Computed values

Calculations on the reaction Ni(iPr-dad)* → Ni(CH3CH(CH3)NCHCHNC(CH3)CH3)* + H* on Ni/Si-terminated NiSi(111) (iPr-dad: 1,4-diisopropyl-1,4-diazabutadiene) with harmonic transition-state theory on rev-vdW-DF2 (remark: this method missed its lab check on barriers; the barrier may be far too high, as the path may not begin at the reactant's lowest pose) yield a log10(kf/s⁻¹) at 200 °C of 4.3, a log10(kf/s⁻¹) at 300 °C of 5.8, a log10(kf/s⁻¹) at 400 °C of 6.8 and a lg(k_rev/s⁻¹) at 300 °C, site-normalised, unit coverages of 5.0. Calculations on the reaction CH2CCH* → CH2C* + CH* on Si/Ti-terminated C54-TiSi2(131) (axes a < b < c) with harmonic transition-state theory on optB88-vdW//rev-vdW-DF2 (remark: the same calculation in rev-vdW-DF2 missed its lab check on barriers; a much lower path may exist) yield a log10(kf/s⁻¹) at 200 °C of 1.9, a log10(kf/s⁻¹) at 300 °C of 3.9, a log10(kf/s⁻¹) at 400 °C of 5.3 and a lg(k_rev/s⁻¹) at 300 °C, site-normalised, unit coverages of 3.2. With harmonic transition-state theory on rev-vdW-DF2, we obtain for CH2NC* → CH2* + CN* on the Mo/N-terminated β-Mo2N(001) surface (remark: this method missed its lab check on barriers; the program warned about an electronic state) a log10(kf/s⁻¹) at 200 °C of 1.9, a log10(kf/s⁻¹) at 300 °C of 4.0 and a log10(kf/s⁻¹) at 400 °C of 5.4. With harmonic transition-state theory on optB88-vdW//rev-vdW-DF2, we obtain for the reaction Zr(CH3)Cp2* → Zr(CH3)(Cp)* + (Cp)* on Si-terminated ZrSi2(021) (axes c < a < b) (remark: the same calculation in rev-vdW-DF2 missed its lab check on barriers; DFT didn't follow the whole path; further bonds break past the saddle) a log10(kf/s⁻¹) at 200 °C of 5.7, a log10(kf/s⁻¹) at 300 °C of 7.1, a log10(kf/s⁻¹) at 400 °C of 8.1 and a lg(k_rev/s⁻¹) at 300 °C, site-normalised, unit coverages of 4.6. Calculations on CH2C(O)CHC(CH2)O(a) → CH2C(O)CHC(CH)O(a) + H(a) on the Co(0001) facet with harmonic transition-state theory on RPBE//rev-vdW-DF2 yield a log10(kf/s⁻¹) at 200 °C of 4.9, a log10(kf/s⁻¹) at 300 °C of 6.4, a log10(kf/s⁻¹) at 400 °C of 7.5 and a lg(k_rev/s⁻¹) at 300 °C, site-normalised, unit coverages of 8.4. With harmonic transition-state theory on rev-vdW-DF2, we obtain for breakdown of CF3C(O)CCO already adsorbed on iridium (211) into CC(CF3)O* and CO* (remark: this method missed its lab check on barriers) a log10(kf/s⁻¹) at 200 °C of 6.9, a log10(kf/s⁻¹) at 300 °C of 8.1, a log10(kf/s⁻¹) at 400 °C of 9.0 and a lg(k_rev/s⁻¹) at 300 °C, site-normalised, unit coverages of -4.3. Calculations on the surface reaction WCl6_ads + H_ads → WCl5_ads + HCl_ads on Si-terminated tetragonal WSi2(112) with harmonic transition-state theory on rev-vdW-DF2 (remark: this method missed its lab check on barriers; only an estimate, as no saddle converged) yield a log10 of the forward reaction rate per site in s⁻¹ at unit coverages and 200 °C of -0.3, a log10 of the forward reaction rate per site in s⁻¹ at unit coverages and 300 °C of 1.9, a log10 of the forward reaction rate per site in s⁻¹ at unit coverages and 400 °C of 3.5 and a lg(k_rev/s⁻¹) at 300 °C, site-normalised, unit coverages of 3.2. Calculations on Al(C2H5)2Cl(ads) → Al(C2H5)Cl(ads) + C2H5(ads) on mixed-terminated (Al/Ir) IrAl(110) with harmonic transition-state theory on optB88-vdW//rev-vdW-DF2 (remark: the same calculation in rev-vdW-DF2 missed its lab check on barriers) yield a log10(kf/s⁻¹) at 200 °C of 12.1, a log10(kf/s⁻¹) at 300 °C of 12.2, a log10(kf/s⁻¹) at 400 °C of 12.2, a lg(k_rev/s⁻¹) at 300 °C, site-normalised, unit coverages of 8.4 and a log10 of the probability of reaction per surface impingement from the gas at 300 °C of 0.0. Calculations on CH2CHCH* + O* → CH2CHC* + OH* on Ru(0001) with harmonic transition-state theory on rev-vdW-DF2 (remark: this method missed its lab check on barriers) yield a log10 of the forward reaction rate per site in s⁻¹ at unit coverages and 200 °C of -0.8, a log10 of the forward reaction rate per site in s⁻¹ at unit coverages and 300 °C of 1.7, a log10 of the forward reaction rate per site in s⁻¹ at unit coverages and 400 °C of 3.4 and a lg(k_rev/s⁻¹) at 300 °C, site-normalised, unit coverages of 4.7. With harmonic transition-state theory on rev-vdW-DF2, we obtain for the reaction Cu(dmap)2* → Cu(dmap)* + dmap* on Al-terminated θ-CuAl2(001) precovered with 15.9 Al per nm² (1.83 nm² cell, dmap: 1-dimethylamino-2-propoxide) (remark: this method missed its lab check on clean surfaces' barriers; an adsorbed state may be short-lived; the surface itself rearranges; may be too fast, as any rise to the separated fragments isn't counted) a log10(kf/s⁻¹) at 200 °C of 10.7, a log10(kf/s⁻¹) at 300 °C of 10.8 and a log10(kf/s⁻¹) at 400 °C of 10.9. Calculations on the reaction Al(N(CH3)2)(acac)* → Al(acac)* + N(CH3)2* on Al/Co-terminated CoAl(110) (acac: acetylacetonate) with harmonic transition-state theory on optB88-vdW//rev-vdW-DF2 (remark: the same calculation in rev-vdW-DF2 missed its lab check on barriers) yield a log10(kf/s⁻¹) at 200 °C of 2.6, a log10(kf/s⁻¹) at 300 °C of 4.3, a log10(kf/s⁻¹) at 400 °C of 5.6 and a lg(k_rev/s⁻¹) at 300 °C, site-normalised, unit coverages of 8.7. Calculations on the reaction CH3CH2CHC* → CH3CHCHC* + H* on W(110) with harmonic transition-state theory on RPBE//rev-vdW-DF2 yield a log10(kf/s⁻¹) at 200 °C of 9.8, a log10(kf/s⁻¹) at 300 °C of 10.4, a log10(kf/s⁻¹) at 400 °C of 10.8 and a lg(k_rev/s⁻¹) at 300 °C, site-normalised, unit coverages of 6.8. With harmonic transition-state theory on rev-vdW-DF2, we obtain for the reaction cyclo[CCHCHCHCHCH]* → cyclo[CCCHCHCHCH]* + H* on Mo(321) (remark: this method missed its lab check on barriers) a log10(kf/s⁻¹) at 200 °C of 9.2, a log10(kf/s⁻¹) at 300 °C of 10.0, a log10(kf/s⁻¹) at 400 °C of 10.5 and a lg(k_rev/s⁻¹) at 300 °C, site-normalised, unit coverages of 3.5. Calculations on Ta(CH3O)3(NH)(ads) → Ta(CH3O)3N(ads) + H(ads) on ε-TaN(10-11) (N termination) with harmonic transition-state theory on RPBE//rev-vdW-DF2 yield a log10(kf/s⁻¹) at 200 °C of 6.8, a log10(kf/s⁻¹) at 300 °C of 8.0, a log10(kf/s⁻¹) at 400 °C of 8.8 and a lg(k_rev/s⁻¹) at 300 °C, site-normalised, unit coverages of -2.5. Calculations on the reaction Al(C2H5)2(acac)* → Al(C2H5)2* + acac* on Al/Rh-terminated RhAl(110) (acac: acetylacetonate) with harmonic transition-state theory on optB88-vdW//rev-vdW-DF2 (remark: the same calculation in rev-vdW-DF2 missed its lab check on barriers; only an estimate, as no saddle converged) yield a log10(kf/s⁻¹) at 200 °C of 2.2, a log10(kf/s⁻¹) at 300 °C of 4.3, a log10(kf/s⁻¹) at 400 °C of 5.9, a lg(k_rev/s⁻¹) at 300 °C, site-normalised, unit coverages of 10.6 and a log10 of the probability of reaction per surface impingement from the gas at 300 °C of -2.0. With harmonic transition-state theory on r2SCAN+rVV10//rev-vdW-DF2, we obtain for H loss from cyclic C(CH2CH3)CH2CH2CH2CH2* to cyclic C(CH2CH3)CH2CH2CH2CH* and adsorbed H on Si-terminated CoSi2(111) (remark: the same calculation in rev-vdW-DF2 missed its lab check on barriers) a log10(kf/s⁻¹) at 200 °C of 3.8, a log10(kf/s⁻¹) at 300 °C of 5.5, a log10(kf/s⁻¹) at 400 °C of 6.8 and a lg(k_rev/s⁻¹) at 300 °C, site-normalised, unit coverages of 5.7. With harmonic transition-state theory on RPBE//rev-vdW-DF2, we obtain for the reaction cyclo[CH(Si)CHCHCHCH]* → (Cp)* + Si* on Si-terminated IrSi(011) (axes b < a < c) a log10(kf/s⁻¹) at 200 °C of 7.0, a log10(kf/s⁻¹) at 300 °C of 8.1, a log10(kf/s⁻¹) at 400 °C of 9.0 and a lg(k_rev/s⁻¹) at 300 °C, site-normalised, unit coverages of 7.8. Calculations on RhCl(PF3)2* dissociation into RhCl(PF3)* and PF3* on H-precovered Rh(111) (5.1 H/nm²) (supercell area of 1.57 nm²) with harmonic transition-state theory on r2SCAN+rVV10//rev-vdW-DF2 (remark: the same calculation in rev-vdW-DF2 missed its lab check on clean surfaces' barriers; it may split as it lands; the slab's lower magnetic state isn't used; may be too fast, as any rise to the separated fragments isn't counted) yield a log10(kf/s⁻¹) at 200 °C of 9.6, a log10(kf/s⁻¹) at 300 °C of 10.2 and a log10(kf/s⁻¹) at 400 °C of 10.6. Calculations on the reaction TiI2* + H* → TiI* + HI* on Al-terminated γ-TiAl(110) with harmonic transition-state theory on RPBE//rev-vdW-DF2 (remark: may include the slab's own magnetism; only an estimate, as no saddle converged) yield a log10 of the forward reaction rate per site in s⁻¹ at unit coverages and 200 °C of -8.7, a log10 of the forward reaction rate per site in s⁻¹ at unit coverages and 300 °C of -4.6 and a log10 of the forward reaction rate per site in s⁻¹ at unit coverages and 400 °C of -1.8. With harmonic transition-state theory on rev-vdW-DF2, we obtain for the reaction Al(C2H5)(CH3O)* → Al(CH3O)* + C2H5* on Al-terminated Al3Ta(110) (remark: this method missed its lab check on barriers) a log10(kf/s⁻¹) at 200 °C of 2.0, a log10(kf/s⁻¹) at 300 °C of 3.8, a log10(kf/s⁻¹) at 400 °C of 5.0 and a lg(k_rev/s⁻¹) at 300 °C, site-normalised, unit coverages of 11.2. With harmonic transition-state theory on rev-vdW-DF2, we obtain for *AlH2(CH3) → *AlH2 + *CH3 on the Al-terminated (110) facet of Al3Ti (remark: this method missed its lab check on barriers) a log10(kf/s⁻¹) at 200 °C of 7.1, a log10(kf/s⁻¹) at 300 °C of 8.1, a log10(kf/s⁻¹) at 400 °C of 8.8, a lg(k_rev/s⁻¹) at 300 °C, site-normalised, unit coverages of 11.7 and a log10 of the probability of reaction per surface impingement from the gas at 300 °C of 0.0. Calculations on PH_ads → H_ads + P_ads on RuAl(100), Al-terminated with harmonic transition-state theory on optB88-vdW//rev-vdW-DF2 (remark: the same calculation in rev-vdW-DF2 missed its lab check on barriers) yield a log10(kf/s⁻¹) at 200 °C of 12.3, a log10(kf/s⁻¹) at 300 °C of 12.5, a log10(kf/s⁻¹) at 400 °C of 12.5 and a lg(k_rev/s⁻¹) at 300 °C, site-normalised, unit coverages of 5.5. With harmonic transition-state theory on r2SCAN+rVV10//rev-vdW-DF2, we obtain for Me-amd* + H2O* → HMe-amd* + OH* on the Cu(111) surface (HMe-amd: N,N'-dimethylacetamidine, Me-amd: N,N'-dimethylacetamidinate) (remark: the same calculation in rev-vdW-DF2 missed its lab check on barriers) a log10 of the forward reaction rate per site in s⁻¹ at unit coverages and 200 °C of 10.9, a log10 of the forward reaction rate per site in s⁻¹ at unit coverages and 300 °C of 10.8, a log10 of the forward reaction rate per site in s⁻¹ at unit coverages and 400 °C of 10.7 and a lg(k_rev/s⁻¹) at 300 °C, site-normalised, unit coverages of 11.5. Calculations on *SiI2OH → *SiI2 + *OH on the Si-terminated (110) facet of Mo3Si with harmonic transition-state theory on RPBE//rev-vdW-DF2 yield a log10(kf/s⁻¹) at 200 °C of 3.1, a log10(kf/s⁻¹) at 300 °C of 4.7, a log10(kf/s⁻¹) at 400 °C of 5.8 and a lg(k_rev/s⁻¹) at 300 °C, site-normalised, unit coverages of 8.1. Calculations on the bond-breaking step that turns adsorbed CH2NH2 into adsorbed CHNH2 plus hydrogen adatom on N/Ti-terminated TiN(100) with harmonic transition-state theory on optB88-vdW//rev-vdW-DF2 (remark: the same calculation in rev-vdW-DF2 missed its lab check on barriers) yield a log10(kf/s⁻¹) at 200 °C of -2.8, a log10(kf/s⁻¹) at 300 °C of 0.1, a log10(kf/s⁻¹) at 400 °C of 2.0 and a lg(k_rev/s⁻¹) at 300 °C, site-normalised, unit coverages of 10.9. Calculations on the reaction SiCH3* + H* → CH4* + Si* on Si-terminated TaSi2(10-12) with harmonic transition-state theory on r2SCAN+rVV10//rev-vdW-DF2 (remark: the same calculation in rev-vdW-DF2 missed its lab check on barriers) yield a log10 of the forward reaction rate per site in s⁻¹ at unit coverages and 200 °C of -11.5, a log10 of the forward reaction rate per site in s⁻¹ at unit coverages and 300 °C of -7.1, a log10 of the forward reaction rate per site in s⁻¹ at unit coverages and 400 °C of -4.1 and a lg(k_rev/s⁻¹) at 300 °C, site-normalised, unit coverages of -3.4. Calculations on the bond-breaking step that turns adsorbed AlBrCl into adsorbed AlBr plus chlorine adatom on Al/Sc-terminated Al3Sc(111) with harmonic transition-state theory on optB88-vdW//rev-vdW-DF2 (remark: the same calculation in rev-vdW-DF2 missed its lab check on barriers) yield a log10(kf/s⁻¹) at 200 °C of 10.5, a log10(kf/s⁻¹) at 300 °C of 10.8, a log10(kf/s⁻¹) at 400 °C of 11.1 and a lg(k_rev/s⁻¹) at 300 °C, site-normalised, unit coverages of 10.5. With harmonic transition-state theory on r2SCAN+rVV10//rev-vdW-DF2, we obtain for scission of RhF6* into RhF5* and F* on Si-terminated MnP-type RhSi(011) (cell axes ordered b < a < c) (remark: the same calculation in rev-vdW-DF2 missed its lab check on barriers; it probably has a faster way to split) a log10(kf/s⁻¹) at 200 °C of 11.2, a log10(kf/s⁻¹) at 300 °C of 11.5, a log10(kf/s⁻¹) at 400 °C of 11.7, a lg(k_rev/s⁻¹) at 300 °C, site-normalised, unit coverages of -14.6 and a log10 of the probability of reaction per surface impingement from the gas at 300 °C of 0.0. With harmonic transition-state theory on r2SCAN+rVV10//rev-vdW-DF2, we obtain for the reaction SiCH3* → CH3* + Si* on Co/Si-terminated CoSi(100) precovered with 7.7 O per nm² (supercell area of 1.17 nm²) (remark: the same calculation in rev-vdW-DF2 missed its lab check on clean surfaces' barriers; the surface itself rearranges; the energy of spin polarization is rev-vdW-DF2's; the layer rearranges into a lower form than its reference; the layer has a lower arrangement that the search missed; counts from the reactant's rearranged layer; the slab's lower magnetic state isn't used) a log10(kf/s⁻¹) at 200 °C of -4.6, a log10(kf/s⁻¹) at 300 °C of -1.7, a log10(kf/s⁻¹) at 400 °C of 0.4 and a lg(k_rev/s⁻¹) at 300 °C, site-normalised, unit coverages of -0.2. Calculations on surface decomposition of SiCl2F* to SiCl2* + F* on the Si termination of Mo5Si3(110) with harmonic transition-state theory on rev-vdW-DF2 (remark: this method missed its lab check on barriers) yield a log10(kf/s⁻¹) at 200 °C of 6.8, a log10(kf/s⁻¹) at 300 °C of 7.9, a log10(kf/s⁻¹) at 400 °C of 8.6 and a lg(k_rev/s⁻¹) at 300 °C, site-normalised, unit coverages of 7.4.